DFT results

With r2SCAN+rVV10, we obtain for a free-standing (111) film of 6 cation layers cut from brookite (Pbca) TiO2 (indexed on a 9.2 × 5.4 × 5.1 Å cell, bare) (remark: not checked against measurements) a distance between cation planes 1 and 2, counting inward from the surface (average of top and bottom faces) of 3.443 Å, a distance between cation planes 2 and 3, counting inward from the surface (average of top and bottom faces) of 3.466 Å and a distance between cation planes 3 and 4, counting inward from the surface (average of top and bottom faces) of 3.452 Å.

Calculations on a substrate-free HfO2 film with a thickness of 12 cation layers, cut parallel to the (011) plane of the polar Pca21 crystal (polar axis along c, clean surfaces) with r2SCAN+rVV10 (remark: not checked against measurements; it may have no barrier to the lower form; only metastable) yield an interlayer spacing between cation layers 1 and 2 (numbered from the positively polarized surface) of 1.332 Å and an interlayer spacing between cation layers 3 and 4 (numbered from the positively polarized surface) of 1.686 Å.